Calculated properties

At the r2SCAN+rVV10 level, Ca-doped rocksalt ZnO with 4.17% of the cation sites substituted (zero stress, one Zn46Ca2O48 special quasirandom structure (SQS)) shows an ECN(Zn) of 6.0, an average first-shell bond length of Zn of 2.131 Å, an ECN(Ca) of 6.0, an average first-shell bond length of Ca of 2.256 Å, an ECN(O) of 5.9 and an average first-shell bond length of O of 2.135 Å.